Calculated properties

| Crystal | Space group | Case | Functional | Remark | Pair interaction energy (negative = attractive) [eV] |
|---|---|---|---|---|---|
| Zr<sub>6</sub>N<sub>7</sub>Br | R3, No. 146 | middle pair | SOGGA | doubtful: the cells may differ in a second way, such as a distortion that only some of them made, so their differences needn't come from the stated change | -2.556 |
| Mg<sub>3</sub>Al<sub>2</sub>Pb<sub>10</sub>S<sub>15</sub> | P1, No. 1 | close pair | MS-B86bl | doubtful: it includes the strain energy of another functional's geometry | -0.481 |
| Mn<sub>8</sub>Al<sub>7</sub>As | Fd-3m, No. 227 | far pair | r²SCAN | doubtful | 0.089 |
| Ta<sub>2</sub>Mo<sub>2</sub>SSe<sub>6</sub>I | Cm, No. 8 | far pair | PET-OMat-S (machine-learned potential) | doubtful: it includes the strain energy of another functional's geometry | 0.210 |
| Ta<sub>7</sub>PbW<sub>8</sub> | Amm2, No. 38 | middle pair | EAM (force field) | - | -0.404 |
| Mg<sub>7</sub>PbGe<sub>4</sub> | Cm, No. 8 | far pair | LAK | doubtful: it includes the strain energy of another functional's geometry | -1.363 |
| La3Y6In9Bi2Te16 | P1 | far pair | GGA-PBEsol | doubtful | 0.165 |
| Y<sub>4</sub>IrSi<sub>7</sub> | Cmmm, No. 65 | close pair | HSE | doubtful: it includes the strain energy of another functional's geometry | 3.412 |
| Ca5LaAg4Ga2 | P4/mmm | middle pair | SevenNet-l3i5 (machine-learned potential) | - | -0.028 |
| MgAg<sub>5</sub>Bi<sub>2</sub>Se<sub>8</sub> | P-42m, No. 111 | middle pair | DFT-LDA | doubtful: it includes the strain energy of another functional's geometry | 0.046 |
| Mg<sub>3</sub>Zn<sub>18</sub>S<sub>9</sub>P<sub>2</sub>Te<sub>10</sub> | P1, No. 1 | middle pair | HSE | doubtful: it includes the strain energy of another functional's geometry | -0.072 |
| ZrMo<sub>3</sub>S<sub>7</sub>Cl | P1, No. 1 | middle pair | r²SCAN | doubtful: it includes the strain energy of another functional's geometry | 0.453 |
| Mn<sub>7</sub>VB<sub>8</sub> | P-1, No. 2 | middle pair | HSE | doubtful: it includes the strain energy of another functional's geometry | 0.081 |
| Ti<sub>4</sub>TaW<sub>13</sub> | Cm, No. 8 | middle pair | vdW-DF-cx | doubtful: it includes the strain energy of another functional's geometry | 0.029 |
| In<sub>7</sub>HgP<sub>4</sub>As<sub>4</sub> | P1, No. 1 | middle pair | r2SCAN+D3(BJ) | doubtful: the cell, or its vacuum, may be too small for this result | 0.096 |
| Mg2FeCu7In2 | P21 | middle pair | r2SCAN+rVV10 | doubtful: it includes the strain energy of another functional's geometry | -0.053 |
| Hg<sub>3</sub>Zn<sub>5</sub>FeSe<sub>9</sub> | Cm, No. 8 | close pair | PET-OMat-S (machine-learned potential) | - | 0.101 |
| ScCu5Ga6Si | P1 | middle pair | GGA-PBEsol | doubtful: the reference from which the result counts may be unsound | -0.061 |
| Sc<sub>9</sub>NbGe<sub>6</sub> | P-6, No. 174 | close pair | r²SCAN | - | -0.428 |
| In2Ta2CO7 | P-1 | close pair | r2SCAN+D3(BJ) | doubtful: it includes the strain energy of another functional's geometry | -5.199 |
| Al<sub>13</sub>Ge<sub>2</sub>P<sub>10</sub>Sb<sub>5</sub> | P1, No. 1 | close pair | DFT-LDA | doubtful: it includes the strain energy of another functional's geometry | 0.199 |
| HfW<sub>2</sub>MoSi<sub>7</sub>As | Cmmm, No. 65 | far pair | r2SCAN+rVV10 | doubtful | 0.103 |
| Sn2Ge2AsO7 | Cm | middle pair | optB86b-vdW | doubtful: it includes the strain energy of another functional's geometry | -2.185 |
| AuSi<sub>7</sub>C<sub>8</sub> | Cm, No. 8 | close pair | AM05 | doubtful: it includes the strain energy of another functional's geometry | -1.588 |
| Al<sub>4</sub>GaB<sub>7</sub>P<sub>12</sub> | P3m1, No. 156 | far pair | r²SCAN | doubtful: the reference from which the result counts may be unsound | -0.609 |
| Mg<sub>2</sub>Al<sub>4</sub>Ti<sub>2</sub>SO<sub>11</sub> | P1, No. 1 | far pair | SevenNet-l3i5 (machine-learned potential) | - | -0.111 |
| LaMo11Ir4 | P1 | far pair | MACE-MPA-0 (machine-learned potential) | doubtful: the cells may differ in a second way, such as a distortion that only some of them made, so their differences needn't come from the stated change | -0.345 |
| Pb<sub>4</sub>Sn<sub>4</sub>Se<sub>2</sub>SbTe<sub>5</sub> | Cm, No. 8 | close pair | HSE | doubtful: it includes the strain energy of another functional's geometry | -0.090 |
| Li<sub>17</sub>CoO<sub>18</sub> | C2, No. 5 | middle pair | r²SCAN | doubtful: two programs disagree under PBEsol | -2.267 |
| Ta5CdSe12 | P3 | close pair | r2SCAN+D3(BJ) | doubtful: it includes the strain energy of another functional's geometry | -0.237 |
| Nb<sub>2</sub>PtRh<sub>5</sub> | P4/mmm, No. 123 | far pair | rev-vdW-DF2 | doubtful: it includes the strain energy of another functional's geometry | 0.071 |
| Zr<sub>7</sub>TaAu<sub>2</sub>C<sub>4</sub>As<sub>2</sub> | Cm, No. 8 | far pair | GGA-PBEsol | doubtful: the cell, or its vacuum, may be too small for this result | 0.012 |